First-principles data

At the rev-vdW-DF2 level, AlBrI/γ-TiAl(110) (Al-terminated) shows a d_min(Al–Ti), adsorbate Al to surface Ti of 2.57 Å, a shortest bond from adsorbate Al to surface Al of 2.83 Å, a d_min(Br–Al), adsorbate Br to surface Al of 2.73 Å, a d_min(I–Al), adsorbate I to surface Al of 3.00 Å, an aluminum–bromine bond length in the adsorbate of 2.44 Å and an aluminum–iodine bond length in the adsorbate of 2.64 Å.